DFT results

According to r2SCAN, a Zn atom (bonded to 4 O; to 5 O without the defect; 2.26 Å from the defect) at an O vacancy (charge +2; the missing O was bonded to 1 Ga and 3 Zn; nearest metals Ga at 1.8 Å, Zn at 2.2 Å, Zn at 2.3 Å, Zn at 2.3 Å and Zn at 3.1 Å) in amorphous Ga-Zn oxide (Ga:Zn = 1:2) (remark: such values missed their lab check; a learned potential made the glass) has an electric quadrupole interaction constant C_Q(⁶⁷Zn) of 32.9 MHz and an asymmetry parameter η of the electric field gradient tensor of 0.14.

At the PW6B95-D3(BJ)//ωB97X-D3(BJ) level, the RC of RhCl(PF₃)₂ + N₂O -> RhOCl(PF₃)₂ + N₂ (gas-phase oxygen transfer) (in the singlet electronic state) (remark: not checked against measurements) shows an enthalpy relative to the separated reactants at 298 K of -47.6 kJ mol⁻¹.

According to r2SCAN ΔSCF on HSE06 geometries, an added F atom (bonded to 1 Zn at 2.02 Å and 1 In at 2.12 Å with an angle of 100°; 6.0 Å into the amorphous InGaZnO4 from the interface) at an O vacancy with added F (charge +1; 6.0 Å into the amorphous InGaZnO4 from the interface) in a stack of a-Al₂O₃ on a-InGaZnO₄ (remark: atoms' shifts narrowly missed their lab check; one small model of the interface; includes a wider rearrangement of the stack) has a XPS binding energy of F 1s from the valence-band edge of amorphous InGaZnO₄, with single-line calibration to experiment of 683.33 eV.

At the B2GP-PLYP-D3(BJ)//ωB97X-D3(BJ) level, the gas-phase dissociation CoCp(CO)(py) → CoCp(py) + CO (py: pyridine) (remark: not checked against measurements; a ground state's spin is unsure; spin-contaminated) shows a ΔE_diss(0 K) of 0.46 eV.

At the r2SCAN ΔSCF on r2SCAN+rVV10 geometries level, a C atom (in C6H16NSi; bonded to 3 H and C; one of 4 alike) of reacted SiH3(NiPr2) (split into C6H16FNSi (with F from the slab, with no bond to the surface) and H (on Si)) on dimerized Si(100) (2×1) with a monolayer of F, one on each dimer atom (coverage 0.85 × 10¹⁴ cm⁻²) (remark: not checked against measurements; other products may be lower) shows a C 1s CLS vs. the C site with 3 H and one C as bonded neighbors in gas-phase SiH₃(NiPr₂) of -0.22 eV, an initial-state C 1s CLS vs. C with 3 H and one C as nearest neighbors in SiH₃(NiPr₂) vapor of 0.90 eV and a ΔBE_final-state(C 1s) vs. C bonded to 3 H and C in SiH₃(NiPr₂)(g) of -1.12 eV.

According to rev-vdW-DF2, Si₂H₆* → SiH₃SiH₂* + H* on Mo(110) precovered with 7.1 F/nm² (cell cross-section 1.12 nm^2) (remark: this method missed its lab check on clean surfaces' barriers; the layer rearranges into a higher form than its reference, and a lower one may exist; an adsorbate has partly split; an adsorbed state may be short-lived; it may split as it lands) has a forward activation barrier from the adsorbed reactant of 0.16 eV.

At the PBEsol at r2SCAN's lattice level, a scandium–nitrogen defect pair (Sc_Ga–Nᵢ) in wurtzite GaN (space group #186) (charge 0, C1 but nearly Cs symmetry, local vibrational mode: the 2nd highest of 3, an asymmetric Ga-N-Sc stretch) shows a vibrational frequency in the harmonic approximation of 782 cm⁻¹.

At the r2SCAN ΔSCF on r2SCAN+rVV10 geometries level, a surface O atom (bonded to 2 H and La; donating an H bond to O; 0.7 Å above the adsorbate-free surface's top heavy atom) beside reacted SiHCl3 (split into Cl2HSi (on O) and Cl (on La)) on hydroxylated hexagonal La₂O₃(0001) surface at a coverage of 10.0 OH nm⁻² (coverage 0.83 × 10¹⁴ cm⁻²) (remark: its lab check passed, but had no case like this; one of several forms of this termination; the surface is metastable, as it has a lower form; other products may be lower; a little less sure, as it converged slowly) shows an O 1s core-level binding energy (CLBE, from the surface's pre-adsorption vacuum level, aligned to one measured peak) of 536.14 eV.

At the rev-vdW-DF2 level, *MoO(OH)Br₂ → *MoO₂Br₂ + *H on Mo₅Si₃(110) (Si-terminated) (remark: this method puts whole depositions too far uphill) shows a ΔE_rxn (species adsorbed separately) of 0.09 eV.

At the HSE06-D3(BJ)//r2SCAN+rVV10 level, the reaction O-SiH2(NHtBu)* + H2O2 → O-SiH(NHtBu)(OH)* + H2O (oxidant's insertion; following O-H* + SiH2(NHtBu)2 → O-SiH2(NHtBu)* + tBuNH2; the grafted Si is bonded to one O of the surface) on α-cristobalite SiO₂(101) surface with 4.9 single silanol groups/nm² (slab area 1.63 nm² per cell) (remark: not checked against measurements) shows an adsorption energy E_ads of the reactant (negative = exothermic) of -0.74 eV, an E(separated products) − E(separated reactants) of -4.72 eV, a reaction energy ΔE at the best site sampled, with reactants and products at infinite separation of -4.91 eV, an energy of reaction with all products still adsorbed, relative to the isolated reactants of -5.46 eV and an energy required to desorb the gaseous product of 0.74 eV.

According to optB88-vdW//rev-vdW-DF2, the reaction Ni(acac)2* → Ni(CH3C(O)CHC(CH2)O)(acac)* + H* on Ni/Si-terminated NiSi(111) precovered with 7.8 Ni per nm² (1.54 nm² cell, acac: acetylacetonate) (remark: the same calculation in rev-vdW-DF2 missed its lab check on clean surfaces' barriers) has a forward activation barrier from the adsorbed reactant of 1.08 eV and an energy of the activated complex relative to the reactant in the gas phase of -1.91 eV.

At the PBE0-D3(BJ)//ωB97X-D3(BJ) level, the reactant complex of the gas-phase protolysis Ti(N(CH3)2)2Cl2 + HCOOH → Ti(N(CH3)2)(HCOO)Cl2 + HN(CH3)2 (in the singlet electronic state) (remark: not checked against measurements) shows an enthalpy relative to the separated reactants at 298 K of -39.2 kJ mol⁻¹.

At the r2SCAN on HSE06 geometries level, a carbon–magnesium defect pair (C_N–Mg_Al) in wurtzite AlN (space group #186) (charge 0, spin 1, about Cs symmetry, nucleus: Mg with 3 N at 1.99 Å and 1 C at 2.24 Å, part of the defect, 2.24 Å from the atom with the most spin) (remark: the ground state is unsure; the isotropic part lacks core polarization) shows a ²⁵Mg isotropic hyperfine coupling constant of -0.10 MHz and a ²⁵Mg axial hyperfine parameter b (A∥ = a + 2b) of -1.53 MHz.

According to HISS, an O vacancy with added F near the interface of Al-doped HfO2/SiO2 on Si(001) (0.5 Å into the amorphous SiO2 from interface 2, the first interface of SiO2 with HfO2) (remark: one site in one model; the passivant doesn't stay bonded at the defect; not checked against measurements) has an E(products) − E(reactants) for passivation by atom exchange with molecular F₂, with εF at silicon midgap of -4.55 eV and a passivation energy with HF, releasing 1/2 H₂ (negative if exothermic, Fermi level at Si midgap) of -1.51 eV.

According to r2SCAN+rVV10, a shorted capacitor of wurtzite ZnO (0001) between Zr-ended ZrN(111) electrodes (8 cation planes thick, rock-salt ZrN strained to fit the film, single domain, at the interface that the polarization points away from) (remark: not checked against measurements; an interface reacted) has an interfacial separation (outermost film cations to first electrode plane) of 3.88 Å, a buckling Δz of the first electrode plane of 0.00 Å, a Bader charge per unit area of the electrode half nearer the interface of 14.68 e/nm², a mean Bader charge q_Bader of the film's outermost O of -1.35 e and a maximum height of the film's O atoms above its outermost cation plane of 2.90 Å.

According to r2SCAN+rVV10, a coherent periodic TiO₂/SnO₂ multilayer in the anatase structure with (001)-oriented layers (alternating layers 5 and 1 cation planes thick, mechanically free) (remark: not checked against measurements) has an energy relative to 0.833 anatase TiO2 + 0.167 rutile SnO2 of 95.5 meV per formula unit.

At the RPBE on r2SCAN+rVV10 geometries level, a wurtzite-type Al₀.₆₇Sc₀.₃₃N(0001) capacitor with Ti-terminated TiN(111) electrodes at zero bias (8 cation planes thick, ordered alloy with zigzag chains of the rarer cation, rock-salt TiN strained to fit the film, single domain, with 1/3 O added for each outermost cation at its top interface) (remark: not checked against measurements; the electrode is strained by up to 5.6%; an interface reacted; sensitive to spin; carriers spilled into the film in r2SCAN+rVV10, so barriers and fields reflect a pinned band edge, not the interface) shows a difference in average electron barrier height of the two interfaces (polarization up minus down) of 0.28 eV.

At the PBEsol level, the band of the N-H stretch of hydrogen-bonded NH2 bonded to Si (the higher in wavenumber of 2 such; one mode per cell) at the reacting site before the step N-Hf(NH2)(NMe2)2* + NH3 → N-Hf(NH2)2(NMe2)* + HNMe2 (earlier: Hf(NMe2)4 binds at N-H and loses NMe2 as HNMe2, then NH3 replaces the grafted group's NMe2 with NH2, releasing HNMe2) on β-Si₃N₄(0001) with NH₂ and NH coverages of 6.0 and 6.0 nm⁻² (supercell cross-section 1.5 nm²) (remark: such values missed their lab check in r2SCAN+rVV10) shows a vibrational frequency in the harmonic approximation of 3429 cm⁻¹.

At the transition-state theory on rev-vdW-DF2//r2SCAN+rVV10 level, the reaction GeH4(g) → GeH3* + H* (dissociative adsorption) at the two atoms of one dimer (bare Si and bare Si) on otherwise H-covered 3C-SiC(001)-2×1 (1.52 nm² cell) (remark: r2SCAN+rVV10 missed its lab check on barriers) shows a log10 of the reaction rate per free site in s⁻¹ from the gas at 1 Torr and 1100 °C of 3.8, a log10 of the reaction rate per free site in s⁻¹ from the gas at 1 Torr and 1350 °C of 3.8, a log10 of the reaction rate per free site in s⁻¹ from the gas at 1 Torr and 1600 °C of 3.8 and a log10 of the rate constant in s⁻¹ from the adsorbed state at 1100 °C of 11.9.

According to RPBE//r2SCAN+rVV10, the ligand transfer F* + HCOOH → HCOO* + HF, which hands HCOO to a top Al atom (originally bonded to 2 O and 2 F) on a-Al₂O₃ with 7.2 F/nm² (1.11 nm^2 surface supercell) (remark: not checked against measurements; one patch of a glass that a learned potential made; the ligand ends on another atom; the surface is metastable, as it has a lower form) has an E_rxn, isolated reactants to isolated products of 0.38 eV.

At the optB86b-vdW on r2SCAN geometries level, interstitial gallium (Gaᵢ) diffusion in TaN (space group #187) (remark: not checked against measurements) shows a migration barrier within the (001) plane of 2.56 eV, an upper-bound activation energy for migration in three dimensions of 4.18 eV, a highest saddle-point energy along the Ga diffusion path relative to bulk Ga of 12.86 eV, an energy of the true interstitial relative to the lowest-energy configuration, in which it occupies a host site of 0.99 eV and a migration barrier for purely interstitial diffusion, without occupying a host lattice site of 1.85 eV.

At the RPBE//rev-vdW-DF2 level, adsorbed AlHF₂ on Al-terminated NiAl(100) (remark: the same calculation in rev-vdW-DF2 missed its lab check on binding energies) shows a harmonic Gibbs free energy of adsorption at 10 Pa and 200 °C of -0.58 eV, a harmonic Gibbs free energy of adsorption at 10 Pa and 300 °C of -0.32 eV and a harmonic Gibbs free energy of adsorption at 10 Pa and 400 °C of -0.06 eV.

According to r2SCAN+rVV10, the reaction Br* + H* → HBr(g) (recombinative desorption) at facing atoms of two dimer rows (Ge-Br and Ge-H) on otherwise H-passivated Ge(001)-2×1 surface (periodic surface cell, 2.56 nm²) (remark: this method missed its lab check on barriers; a spin crossing wasn't calculated; its electronic state is in doubt) has a backward barrier from the adsorbed products of 0.00 eV and an overall activation energy, largest rise from any state to a later one, with desorption included of 2.58 eV.

At the ωB97X-D3(BJ) level, the transition state of the gas-phase ligand exchange Ni(CH2CHCH2)Cp + SiF4 → NiCpF + SiF3CH2CHCH2 (singlet path, step 2 of 2) (remark: spin-contaminated) shows a nickel–carbon distance for the bond that the reaction cleaves of 2.19 Å, a Mayer bond order (MBO) of the Ni–C bond cleaved during the reaction of 0.80, a silicon–fluorine distance for the bond that the reaction cleaves of 3.33 Å, a Mayer bond order (MBO) of the Si–F bond cleaved during the reaction of 0.03, a Ni–F distance (bond formed in the reaction) of 1.82 Å and a Mayer bond order of the Ni–F bond formed in the reaction of 0.71.